Calculated properties

| formula | system | method | remark | result |
|---|---|---|---|---|
| N outdiffusion at Ir(211) (stepped surface) | 1.4 N/nm², most stable site at 2.15–4.3 Å depth → most stable site at depth ≤ 2.15 Å | BEEF-vdW + harmonic transition-state theory on rescaled rev-vdW-DF2 geometries and vibrations | - | log10 of the rate constant in s⁻¹ (200 °C) -3.8; log10 of the rate constant in s⁻¹ (300 °C) -0.8; log10 of the rate constant in s⁻¹ (400 °C) 1.3 |
| H-containing amorphous SiBCN (8 at.% H, simulated as Si28B24N54C8H10) | reaction B-N + H2O → B-OH + H-N of one molecule with one B-N bond, one representative bond, d(B–N) = 1.43 Å, forming ∠B–N–B = 111° and 123°, attacked B bound to 3 N, leaving N to 3 B | transition-state theory on r2SCAN+rVV10 | not checked against measurements; the glass is a bond-switching model; this glass's gap and easiest reactions may be those of defects; may be several orders of magnitude too high; the attacked bond doesn't fully break; no tunnelling or back reaction | log10 of the rate constant in s⁻¹ (once the molecule is beside the bond, 25 °C) -14.7; log10 of the rate per bond in s⁻¹ (in equilibrium with the gas at 1 bar, 25 °C) -14.7 |
| porous organosilicate glass (SiCOH) with two methyl groups to three Si (modelled as Si27C18O45H54) | reaction Si-CH3 + H2O → Si-OH + CH4 of one molecule with one Si-CH3 bond, at one 1.84 Å bond picked as typical, with the attacked Si bonded to 3 O and 1 C, and the leaving C to 3 H and 1 Si at angles of 110°, 111° and 111° to the bond | transition-state theory on r2SCAN+rVV10 | not checked against measurements; the glass is a bond-switching model; may be several orders of magnitude too high; no tunnelling or back reaction | log10 of the rate constant in s⁻¹ (once the molecule is beside the bond, 25 °C) -25.4; log10 of the rate per bond in s⁻¹ (in equilibrium with the gas at 1 bar, 25 °C) -25.5 |
| B out-diffusion at Al-terminated Al3Ta(110) | 1.4 at./nm² of B, subsurface-to-surface migration between the most stable sites, starting depth up to 2.15 Å | r2SCAN+rVV10 + harmonic transition-state theory on rescaled rev-vdW-DF2 geometries and vibrations | not checked against measurements; a lower route may have been missed; the saddle leads to a state with a displaced host atom | log10 of the rate constant in s⁻¹ (200 °C) -0.5; log10 of the rate constant in s⁻¹ (300 °C) 1.9; log10 of the rate constant in s⁻¹ (400 °C) 3.6 |
| inward diffusion of N at the Al/Sc-terminated Al3Sc(111) surface | 1.1 N atoms/nm², from its most stable site up to 2.15 Å deep to that 2.15 to 4.3 Å deep | rev-vdW-DF2 + harmonic transition-state theory | not checked against measurements | log10 of the rate constant in s⁻¹ (200 °C) -1.6; log10 of the rate constant in s⁻¹ (300 °C) 0.9; log10 of the rate constant in s⁻¹ (400 °C) 2.7 |
| gas-phase reaction CH3NHCN → CH2NCN + H2 | - | transition-state theory on CCSD(T)//PBE0-D3(BJ) with Lindemann falloff | the same calculation in ωB97M-V missed its lab check on main-group rates | log10 of the rate constant in s⁻¹ (300 °C, in 100 Pa of N2) -23.7 |
| the gas-phase reaction Rh(EtCp)(chd) → Rh(cyclo[CH2CHCHCHCHCH]) + EtCpH | EtCpH: 1-ethylcyclopentadiene, chd: 1,3-cyclohexadiene | transition-state theory on r2SCAN-D4//PBE0-D3(BJ) with Lindemann falloff | the same calculation in ωB97M-V missed its lab check on main-group rates; the saddle lies below the separated products; a ground state's spin is unsure | log10 of the rate constant in s⁻¹ (300 °C, in 100 Pa of N2) -12.0 |
| the gas-phase reaction cyclo[C(CH2CH3)CH2CH2CH2CH] → cyclo[C(CH2CH3)CHCH2CHCH] + H2 | - | transition-state theory on PBE0-D3(BJ) with Lindemann falloff | the same calculation in ωB97M-V missed its lab check on main-group rates | log10 of the rate constant in s⁻¹ (300 °C, in 100 Pa of N2) -8.7 |
| the gas-phase reaction cyclo[C(CH2CH3)(SiH3)CHCHCHCH] → cyclo[CH(CH2CH3)CHCHCHCH] + SiH2 | - | transition-state theory on ωB97M(2)//PBE0-D3(BJ) with Lindemann falloff | the same calculation in ωB97M-V missed its lab check on main-group rates | log10 of the rate constant in s⁻¹ (300 °C, in 100 Pa of N2) -12.8 |
| out-diffusion of hydrogen at the (110) face of niobium | 1.6 H/nm², most stable site at depth 2.15–4.3 Å → most stable subsurface site at depth ≤ 2.15 Å, no tunneling correction | rev-vdW-DF2 + harmonic transition-state theory | - | log10 of the rate constant in s⁻¹ (200 °C) 9.8; log10 of the rate constant in s⁻¹ (300 °C) 10.4; log10 of the rate constant in s⁻¹ (400 °C) 10.9 |
| gas-phase reaction CH3C(CH2)OH → CH2CCH2 + H2O | - | transition-state theory on ωB97M-V//PBE0-D3(BJ) with Lindemann falloff | this method missed its lab check on main-group rates | log10 of the rate constant in s⁻¹ (300 °C, in 100 Pa of N2) -16.3 |
| inward diffusion of H at the stepped Mo(321) surface | the most weakly bound atom of an adsorbed layer of 14.4 H atoms/nm² (8 per cell), with the others left on the surface, from its most stable site up to 2.15 Å deep to that 2.15 to 4.3 Å deep, no tunneling | r2SCAN+rVV10 + harmonic transition-state theory on rescaled rev-vdW-DF2 geometries and vibrations | not checked against measurements | log10 of the rate constant in s⁻¹ (200 °C) 8.0; log10 of the rate constant in s⁻¹ (300 °C) 8.9; log10 of the rate constant in s⁻¹ (400 °C) 9.6 |
| the gas-phase reaction AlH2(CH2CHCH2) → AlH + CH3CHCH2 | - | transition-state theory on PBE0-D3(BJ) with Lindemann falloff | the same calculation in ωB97M-V missed its lab check on main-group rates; the saddle lies below the separated products | log10 of the rate constant in s⁻¹ (300 °C, in 100 Pa of N2) 2.0 |
| gas-phase reaction Al(N(CH3)2)2(iPr-amd) → AlH(N(CH3)2)(iPr-amd) + CH3NCH2 | iPr-amd: N,N'-diisopropylacetamidinate | transition-state theory on PBE0-D3(BJ) with Lindemann falloff | the same calculation in ωB97M-V missed its lab check on main-group rates | log10 of the rate constant in s⁻¹ (300 °C, in 100 Pa of N2) -7.0 |
| Y2Si2O7 glass | reaction Si-O + H2O → Si-OH + H-O of one molecule with one Si-O bond, one reaction site chosen for a low transition state: 1.57 Å bond, attacked Si 4-fold coordinated by O, leaving O linked to 1 Si and 1 Y at 139° from the bond | transition-state theory on r2SCAN+rVV10 | not checked against measurements; a learned potential made the glass; other bonds change too; may be several orders of magnitude too high; the search is unsure in glasses with a metal; the highest of 2 saddles; includes the molecule's move from another atom, where it may react more easily; rough, as the saddle's unstable mode wasn't resolved; the attacked bond doesn't fully break; a higher saddle may lie on the way; no tunnelling or back reaction | log10 of the rate constant in s⁻¹ (once the molecule is beside the bond, 25 °C) -5.2 |
| inward diffusion of B at the Pt(111) surface | 2.1 B atoms/nm², from its most stable site up to 2.15 Å deep to that 2.15 to 4.3 Å deep | rev-vdW-DF2 + harmonic transition-state theory | not checked against measurements | log10 of the rate constant in s⁻¹ (200 °C) -8.5; log10 of the rate constant in s⁻¹ (300 °C) -4.8; log10 of the rate constant in s⁻¹ (400 °C) -2.2 |
| inward hopping of F at the Rh (111) facet | 1.8 F atoms/nm², from its most stable site on the surface to that 2.15 to 4.3 Å deep | r2SCAN+rVV10 + harmonic transition-state theory on rescaled rev-vdW-DF2 geometries and vibrations | not checked against measurements; the slab may have a lower magnetic state; the saddle leads to a state with a displaced host atom | log10 of the rate constant in s⁻¹ (200 °C) -62.7; log10 of the rate constant in s⁻¹ (300 °C) -49.7; log10 of the rate constant in s⁻¹ (400 °C) -40.6 |
| gas-phase reaction Al(C2H5)2(EtCp) → Al(cyclo[C(CH2CH2)CHCHCHCH])(C2H5) + C2H6 | - | transition-state theory on ωB97M-V//PBE0-D3(BJ) with Lindemann falloff | this method missed its lab check on main-group rates | log10 of the rate constant in s⁻¹ (300 °C, in 100 Pa of N2) -6.7 |
| hydrogenated a-SiCN containing 39 atom % H (Si36N22C28H54 supercell) | reaction Si-C + CH3OH → Si-OCH3 + H-C of one molecule with one Si-C bond, for one 1.92 Å Si–C bond selected for low transition-state energy, attacked Si coordinated by 2 N and 2 C, leaving C by 1 H and 3 Si, at 93°, 102° and 146° to the breaking bond | transition-state theory on r2SCAN+rVV10 | not checked against measurements; the glass is a bond-switching model; may be several orders of magnitude too high; no tunnelling or back reaction | log10 of the rate constant in s⁻¹ (once the molecule is beside the bond, 25 °C) -2.8; log10 of the rate per bond in s⁻¹ (in equilibrium with the gas at 1 bar, 25 °C) -2.8 |
| inward diffusion of O at the Al-terminated γ-TiAl(110) surface | indices of the four-atom cell, 1.5 O atoms/nm², from its most stable site up to 2.15 Å deep to that 2.15 to 5 Å deep | BEEF-vdW + harmonic transition-state theory on rescaled rev-vdW-DF2 geometries and vibrations | not checked against measurements | log10 of the rate constant in s⁻¹ (200 °C) -1.2; log10 of the rate constant in s⁻¹ (300 °C) 1.3; log10 of the rate constant in s⁻¹ (400 °C) 3.0 |
| gas-phase reaction CH3CHNH → CH3CN + H2 | - | transition-state theory on ωB97M(2)//PBE0-D3(BJ) with Lindemann falloff | the same calculation in ωB97M-V missed its lab check on main-group rates | log10 of the rate constant in s⁻¹ (300 °C, in 100 Pa of N2) -22.2 |
| gas-phase reaction SiFI3 → SiFI + I2 | - | transition-state theory on ωB97M-V//PBE0-D3(BJ) with Lindemann falloff | this method missed its lab check on main-group rates; spin-contaminated | log10 of the rate constant in s⁻¹ (300 °C, in 100 Pa of N2) -14.5 |
| fluorosilicate glass (SiOF) with 7% F (modelled as Si36F8O68) | reaction Si-O + H2O → Si-OH + H-O of one molecule with one Si-O bond, at one 1.62 Å bond picked for a low transition state, with the attacked Si bonded to 1 F and 3 O, and the leaving O to 2 Si at an angle of 135° to the bond | transition-state theory on r2SCAN+rVV10 | not checked against measurements; the glass is a bond-switching model; may be several orders of magnitude too high; no tunnelling or back reaction | log10 of the rate constant in s⁻¹ (once the molecule is beside the bond, 25 °C) -4.6; log10 of the rate per bond in s⁻¹ (in equilibrium with the gas at 1 bar, 25 °C) -5.1 |
| bridged organosilica glass (SiCOH) with 25% CH2 and 75% O bridges (simulated as Si32C16O48H32) | reaction Si-C + H2O → Si-OH + H-C of one molecule with one Si-C bond, a single typical 1.86 Å bond between the attacked Si (bound to 2 O, 2 C) and the leaving C (bound to 2 H, 2 Si, angles to the bond 108°, 110°, 118°) | transition-state theory on r2SCAN+rVV10 | not checked against measurements; the glass is a bond-switching model; may be several orders of magnitude too high; no tunnelling or back reaction | log10 of the rate constant in s⁻¹ (once the molecule is beside the bond, 25 °C) -28.5; log10 of the rate per bond in s⁻¹ (in equilibrium with the gas at 1 bar, 25 °C) -28.5 |
| Zn2SiO4 glass | reaction Zn-O + H2O → Zn-OH + H-O of one molecule with one Zn-O bond, for cleavage of one typical Zn–O bond of length 2.07 Å, Zn center bound to 5 O, departing O bound to 1 Si and 3 Zn, angles at O of 96°, 117° and 121° to the bond | transition-state theory on r2SCAN+rVV10 | not checked against measurements; a learned potential made the glass; other bonds change too; the search is unsure in glasses with a metal; rough, as the saddle's unstable mode wasn't resolved; a higher saddle may lie on the way; no tunnelling or back reaction | log10 of the rate constant in s⁻¹ (once the molecule is beside the bond, 400 °C) 8.6; log10 of the rate per bond in s⁻¹ (in equilibrium with the gas at 1 bar, 400 °C) -4.6; log10 of the rate constant in s⁻¹ (once the molecule is beside the bond, 900 °C) 10.5; log10 of the rate per bond in s⁻¹ (in equilibrium with the gas at 1 bar, 900 °C) -0.8 |
| inward hopping of N at the Ru (0001) facet | N coverage 1.7 atoms/nm², from the most stable surface site to the most stable subsurface site up to 2.15 Å deep | RPBE + harmonic transition-state theory on rescaled rev-vdW-DF2 geometries and vibrations | - | log10 of the rate constant in s⁻¹ (200 °C) -17.3; log10 of the rate constant in s⁻¹ (300 °C) -12.0; log10 of the rate constant in s⁻¹ (400 °C) -8.3 |
| migration of atomic oxygen out toward the Al-terminated (001) face of θ-phase CuAl2 | 1.4 at./nm² of O, subsurface-to-surface migration between the most stable sites, starting depth up to 2.15 Å | RPBE + harmonic transition-state theory on rescaled rev-vdW-DF2 geometries and vibrations | not checked against measurements | log10 of the rate constant in s⁻¹ (200 °C) 3.4; log10 of the rate constant in s⁻¹ (300 °C) 5.1; log10 of the rate constant in s⁻¹ (400 °C) 6.3 |
| H diffusion into the Al/Ir-terminated IrAl(110) surface | H areal density 2.0 nm⁻², initial state: most stable subsurface site ≤ 2.15 Å deep, final state: most stable site 2.15–4.3 Å deep, no tunneling | r2SCAN+rVV10 + harmonic transition-state theory on rescaled rev-vdW-DF2 geometries and vibrations | not checked against measurements | log10 of the rate constant in s⁻¹ (200 °C) 4.0; log10 of the rate constant in s⁻¹ (300 °C) 5.6; log10 of the rate constant in s⁻¹ (400 °C) 6.7 |
| O out-diffusion at the Si-terminated C54-TiSi2(111) surface | axes a < b < c, 1.5 O atoms/nm², from its most stable site up to 2.15 Å deep to that on the surface | r2SCAN+rVV10 + harmonic transition-state theory on rescaled rev-vdW-DF2 geometries and vibrations | not checked against measurements; the clean surface is partly reconstructed | log10 of the rate constant in s⁻¹ (200 °C) 11.4; log10 of the rate constant in s⁻¹ (300 °C) 11.7; log10 of the rate constant in s⁻¹ (400 °C) 11.9 |
| the gas-phase reaction SiCl3OCH3 → SiHCl3 + HCHO | - | transition-state theory on PBE0-D3(BJ) with Lindemann falloff | the same calculation in ωB97M-V missed its lab check on main-group rates | log10 of the rate constant in s⁻¹ (300 °C, in 100 Pa of N2) -17.2 |
| HfSiO4 glass | reaction Hf-O + H2 → Hf-H + H-O of one molecule with one Hf-O bond, one representative bond, d(Hf–O) = 2.06 Å, forming ∠Hf–O–Hf = 111° and 115°, attacked Hf bound to 6 O, leaving O to 3 Hf | transition-state theory on r2SCAN+rVV10 | not checked against measurements; a learned potential made the glass; other bonds change too; may be several orders of magnitude too high; the search is unsure in glasses with a metal; the attacked bond doesn't fully break; no tunnelling or back reaction | log10 of the rate constant in s⁻¹ (once the molecule is beside the bond, 25 °C) -15.5; log10 of the rate per bond in s⁻¹ (in equilibrium with the gas at 1 bar, 25 °C) -22.2 |
| H in-diffusion at Si-terminated IrSi(011) | axes b < a < c, 1.3 H atoms/nm², from its most stable site up to 2.15 Å deep to that 2.15 to 4.3 Å deep, no tunneling | r2SCAN+rVV10 + harmonic transition-state theory on rescaled rev-vdW-DF2 geometries and vibrations | not checked against measurements; a whole plane shifted sideways, so it may depend on the slab's size | log10 of the rate constant in s⁻¹ (200 °C) 9.0; log10 of the rate constant in s⁻¹ (300 °C) 9.7; log10 of the rate constant in s⁻¹ (400 °C) 10.2 |